SevenNet-0 (machine-learned potential) gives SrNiSi (P213) a Voigt–Reuss–Hill shear modulus of 20.07 GPa, a VRH Young's modulus of 54.93 GPa, a single-crystal elastic constant C11 of 94.13 GPa, a single-crystal elastic constant C12 of 57.40 GPa, a single-crystal elastic constant C44 of 21.29 GPa and a Poisson's ratio (Hill) of 0.368.
optB86b-vdW predicts that YTaN2O (Pmc21) (remark: doubtful) has an average electron effective mass of 1.07 m0.
r²SCAN+rVV10 predicts that a neutral interstitial hydrogen atom in CaCoOS (Cmc21) (32-atom cell) has a calculated largest Eg near the Fermi energy of 0.312 eV and a calculated energy gap between occupied and unoccupied states of 0.312 eV.
HSE12 predicts that HfS2 (hafnium(IV) sulfide) (R-3m) has a calculated band gap of 2.2 eV. As measured, HfS2 (phase not stated) has a band gap of 1.96 eV (single crystal, 298 K, indirect, E perpendicular to c, optical transmission).
r²SCAN+rVV10 predicts that As substituting for Se in Bi3SbSeTe5 (R3m) (1 in 4) (remark: doubtful: it includes the strain energy of another functional's geometry) has a ΔE_sub of 1.2 eV.
PBEsol predicts that a neutral P vacancy (next to 3 Hf and 6 Rh) in HfRhP (P31m) (27-atom cell, from the pure elements) has a defect formation energy of 2.0 eV.
HSE06 predicts that LaCu2GaGe (P4/nmm) has a formation enthalpy of -0.6 eV atom⁻¹.
N12 gives selenium substituting for sulfur (site 1 of 3) in La3CrAlS7 (P63) (1 in 14) (remark: doubtful: it includes the strain energy of another functional's geometry) a ΔE_sub of 0.5 eV.
optB88-vdW gives Ge substituting for Sb in Nb2CSb (R-3m) (1 in 13) a near-Fermi-level density of states (DOS, window half-width ≈ 0.4 eV) of 0.656 states/eV per atom.
PBEsol predicts that the (101) surface of Ta4IrCo (P4/mcc) (3.9 Å film) has a calculated band gap of 0.0 eV.
PBEsol predicts that W2CoNi4Cu (P4/mmm) has a near-Fermi-level density of states (DOS, window half-width ≈ 0.4 eV) of 1.567 states/eV per atom.
HSE06 predicts that a (1 1 0)-oriented surface of Sr5Au4Ge (P4/mmm) (10.6 Å film) has a near-Fermi-level density of states (DOS, window half-width ≈ 0.2 eV) of 0.478 states/eV per atom.
HSE06 gives a (0 0 1)-oriented surface of Zr5Te4 (I4/m) (7.6 Å film) a work function φ of 3.6 eV.
HSE06 gives gallium substituting for carbon in B6C (R-3m) (25% Ga) (remark: doubtful: the average over energy may be far from the value at the Fermi level itself, and can even change the other way) a near-Fermi-level density of states (DOS, window half-width ≈ 0.4 eV) of 0.095 states/eV per atom.
r²SCAN predicts that SrCa3MgIn3 (R3m) has a formation enthalpy of -0.5 eV atom⁻¹.
r²SCAN+SOC predicts that a neutral silver vacancy defect (12-fold site) in Au8Ag3Ga2 (Cmmm) (26-atom cell) has a near-Fermi-level density of states (DOS, window half-width ≈ 0.4 eV) of 0.302 states/eV per atom.
GLLB-SC gives Ba2SH2 (P-3m1) a calculated smallest direct gap of 5.039 eV.
HSE06 predicts that a neutral calcium vacancy defect in Ca2LaGa6 (P-31m) (54-atom cell) (remark: doubtful: the cells may differ in a second way, such as a distortion that only some of them made, so their differences needn't come from the stated change) has a near-Fermi-level density of states (DOS, window half-width ≈ 0.4 eV) of 0.374 states/eV per atom.
r²SCAN predicts that Pd5Bi2 (P-1) has an a-axis lattice constant of 5.855 Å, a unit-cell edge length b of 6.809 Å and a c-axis lattice parameter of 7.715 Å.
HSE06 gives Sc9NbGe6 (P1) (middle pair) (remark: doubtful: it includes the strain energy of another functional's geometry) an energy change ΔE on forming the pair from isolated defects of 0.006 eV.
HSE06 predicts that a (110)-cut slab of Nb4VC5 (about 9 Å thick ({321} on the underlying cubic axes), with Mo for the outermost Nb) has a near-Fermi-level density of states (DOS, window half-width ≈ 0.2 eV) of 0.322 states/eV per atom.
optB88-vdW gives TiNi2ZnAl4 (I4/mmm) a near-Fermi-level density of states (DOS, window half-width ≈ 0.4 eV) of 0.426 states/eV per atom.
PBEsol gives a (1 0 0)-oriented surface of RbLiZnO2 (I-4m2) (3.5 Å film) an ionisation energy of 4.0 eV.
r²SCAN+SOC gives a neutral interstitial boron atom in BaAgZn2 (R-3m) (32-atom cell) a near-Fermi-level density of states (DOS, window half-width ≈ 0.4 eV) of 0.548 states/eV per atom.